Simulation summary

At the r2SCAN+D4 level, GaSbSe (space group Pbam) shows a ρ of 5.36 g/cm^3 and an E_hull (compound itself excluded from the hull) of 10 meV/atom.